Simulation summary

With r2SCAN-D4//PBE0-D3(BJ), we obtain for the gas-phase reaction ZrF4 + H2S → ZrF3(SH) + HF (remark: not checked against measurements) a 298 K reaction enthalpy of 93.3 kJ mol⁻¹.

With PBE0-D3(BJ), we obtain for the gas-phase reaction GaEt3 + H2O → GaEt2(OH) + C2H6 (remark: not checked against measurements) a 298 K reaction enthalpy of -85.8 kJ mol⁻¹ and an entropy of reaction at 298 K and 1 bar of 5 J/(mol K).

With ωB97M(2)//PBE0-D3(BJ), we obtain for the gas-phase reaction Mo(OiPr)5 → Mo(OH)(OiPr)4 + propene (remark: not checked against measurements) a 298 K reaction enthalpy of 73.1 kJ mol⁻¹.

With PW6B95-D3(BJ)//ωB97X-D3(BJ), we obtain for the gas-phase reaction Ru(cyclo[CHCHCHCHN])(EtCp) + Si(OH)4 → Ru(cyclo[CHCHCHCHN])(OSi(OH)3) + EtCpH (second reactant: a molecular model of a silanol, in a model with no Si-H; surface modeled: silica; EtCpH: 1-ethylcyclopentadiene) (remark: not checked against measurements; the new group bends back onto the metal, which a surface may not allow) a ΔHr(T = 298 K) of 233.8 kJ mol⁻¹.

With CCSD(T)//ωB97X-D3(BJ), we obtain for the ligand redistribution TaI5(g) + AlCl3(g) → TaClI4(g) + AlCl2I(g) (remark: not checked against measurements) a ΔHr(T = 298 K) of 1.9 kJ mol⁻¹.

Calculations on the gas-phase reaction Si(CH3)3(N(C(CH3)(NCH(CH3)2))(CH(CH3)2)) → Si(CH3)3(NHCH(CH3)2) + CH3CH(CH3)NCCH2 with RPBE//PBE0-D3(BJ) (remark: not checked against measurements) yield a ΔHr(T = 298 K) of 39.8 kJ mol⁻¹.

With PW6B95-D3(BJ)//ωB97X-D3(BJ), we obtain for the gas-phase oxidative addition Pt(acac)2 + H2O → PtH(acac)2(OH) (acac: acetylacetonate) (remark: the same calculation in ωB97M-V missed its lab check on transition metals' reaction enthalpies; a species has a lower, rearranged form) a ΔHr(T = 298 K) of 114.0 kJ mol⁻¹.

With PW6B95-D3(BJ)//ωB97X-D3(BJ), we obtain for gas-phase Si2H6 activation by Ni(CO)3 through oxidative addition to yield Ni(SiH3)2(CO)3 (remark: the same calculation in ωB97M-V missed its lab check on transition metals' reaction enthalpies; the bond is only partly broken in the product) a ΔHr(T = 298 K) of -20.0 kJ mol⁻¹.

With r2SCAN-D4//ωB97X-D3(BJ), we obtain for the gas-phase ligand exchange Si(CH3)3(N(CH3)2) + Si2H6 → SiH(CH3)3 + CH3N(CH3)SiH2SiH3 (remark: not checked against measurements) a ΔHr(T = 298 K) of 16.4 kJ mol⁻¹.

Calculations on the silylation channel of the gas-phase Al(CH3)2Cl + Si2H6 reaction leading to Al(SiH3)(CH3)2 + SiH3Cl with PBE0-D3(BJ)//ωB97X-D3(BJ) (remark: not checked against measurements) yield a ΔHr(T = 298 K) of 82.4 kJ mol⁻¹.

With ωB97M(2)//PBE0-D3(BJ), we obtain for the gas-phase reaction Si(CH3)3(OC(CF3)(CHC(CF3)(O))) → Hhfac + Si(CH2)(CH3)2 (Hhfac: hexafluoroacetylacetone (enol)) (remark: not checked against measurements) a ΔHr(T = 298 K) of 294.9 kJ mol⁻¹.

With PBE0-D3(BJ), we obtain for the gas-phase reaction Rh(hfac)(CO)2 + H2 → RhH(CO)2 + Hhfac (hfac: hexafluoroacetylacetonato) (remark: not checked against measurements) a 298 K reaction enthalpy of 150.9 kJ mol⁻¹ and an entropy of reaction at 298 K and 1 bar of 92 J/(mol K).

Calculations on the gas-phase reaction RhCl(cod) + NH3 → Rh(NH2)(cod) + HCl (cod: 1,5-cyclooctadiene) with ωB97M(2)//PBE0-D3(BJ) (remark: not checked against measurements) yield a 298 K reaction enthalpy of 127.9 kJ mol⁻¹.

Calculations on gas-phase SiH4 activation by RhCl(PF3) through oxidative addition to yield RhH(SiH3)Cl(PF3) with r2SCAN-D4//ωB97X-D3(BJ) (remark: the same calculation in ωB97M-V missed its lab check on transition metals' reaction enthalpies) yield a ΔHr(T = 298 K) of -210.7 kJ mol⁻¹.

With PBE0-D3(BJ)//ωB97X-D3(BJ), we obtain for the gas-phase reaction C6H5NH2 + Si(OCH3)(OSiH3)3 → CH3OH + Si(OSiH3)3(NHC6H5) (second reactant: a molecular model of a methoxy group; surface modeled: silica) (remark: not checked against measurements) a ΔHr(T = 298 K) of 35.8 kJ mol⁻¹.

Calculations on the gas-phase reaction Ru(CH2CHCHCH2)(CO)3 → Ru(CH2CHCHCH2)(CO)2 + CO with rev-vdW-DF2//PBE0-D3(BJ) (remark: the same calculation in ωB97M-V missed its lab check) yield a ΔHr(T = 298 K) of 177.0 kJ mol⁻¹.

Calculations on the gas-phase reaction MoOBr3 → MoBr3 + O with RPBE//PBE0-D3(BJ) (remark: not checked against measurements) yield a ΔHr(T = 298 K) of 620.2 kJ mol⁻¹.

With PBE0-D3(BJ), we obtain for the gas-phase reaction Al(CH3CH(CH2)CH3)2(Me-amd) → Al(CH3CH(CH2)CH2)(Me-amd) + CH3CH(CH3)CH3 (Me-amd: N,N'-dimethylacetamidinate) (remark: not checked against measurements) a ΔHr(T = 298 K) of 92.3 kJ mol⁻¹ and an entropy of reaction at 298 K and 1 bar of 155 J/(mol K).

Calculations on gas-phase NH3 activation by Co(CH2CHCH2)(CO)2 through oxidative addition to yield CoH(CH2CHCH2)(NH2)(CO)2 with PW6B95-D3(BJ)//ωB97X-D3(BJ) (remark: the same calculation in ωB97M-V missed its lab check on transition metals' reaction enthalpies; a species has a lower, rearranged form) yield a ΔHr(T = 298 K) of 126.1 kJ mol⁻¹.

Calculations on the ligand redistribution NbCl5(g) + AlH3(g) → NbHCl4(g) + AlH2Cl(g) with CCSD(T)//ωB97X-D3(BJ) (remark: not checked against measurements) yield a ΔHr(T = 298 K) of -63.1 kJ mol⁻¹.

Calculations on the gas-phase abstraction reaction of H atoms with RuCl2(CO)3 to give RuCl(CO)3 and HCl with ωB97M-V//ωB97X-D3(BJ) (remark: this method missed its lab check on transition metals' reaction enthalpies) yield a ΔHr(T = 298 K) of -146.9 kJ mol⁻¹, a reaction Gibbs free energy (T = 100 °C, p = 1 bar) of -164.0 kJ mol⁻¹, a reaction Gibbs free energy (T = 200 °C, p = 1 bar) of -168.4 kJ mol⁻¹, a reaction Gibbs free energy (T = 300 °C, p = 1 bar) of -172.4 kJ mol⁻¹ and a reaction Gibbs free energy (T = 400 °C, p = 1 bar) of -176.3 kJ mol⁻¹.

Calculations on the gas-phase reaction cyclo[C(CH3)(SiCl3)CHCHCHCH] → cyclo[C(SiCl3)CHCHCHCH] + CH3 with PBE0-D3(BJ) (remark: not checked against measurements) yield a ΔHr(T = 298 K) of 292.1 kJ mol⁻¹ and an entropy of reaction at 298 K and 1 bar of 184 J/(mol K).

Calculations on the ligand redistribution Zn(C2H5)2(g) + AlH3(g) → ZnH(C2H5)(g) + AlH2(C2H5)(g) with PBE0-D3(BJ)//ωB97X-D3(BJ) (remark: not checked against measurements) yield a ΔHr(T = 298 K) of -19.9 kJ mol⁻¹.

With ωB97M-V//ωB97X-D3(BJ), we obtain for the gas-phase protolysis RhCp(CO)2 + HI → RhI(CO)2 + CpH (remark: this method missed its lab check on transition metals' reaction enthalpies) a ΔHr(T = 298 K) of 70.1 kJ mol⁻¹, a reaction Gibbs free energy (T = 100 °C, p = 1 bar) of 58.1 kJ mol⁻¹, a reaction Gibbs free energy (T = 200 °C, p = 1 bar) of 55.0 kJ mol⁻¹, a reaction Gibbs free energy (T = 300 °C, p = 1 bar) of 52.1 kJ mol⁻¹ and a reaction Gibbs free energy (T = 400 °C, p = 1 bar) of 49.3 kJ mol⁻¹.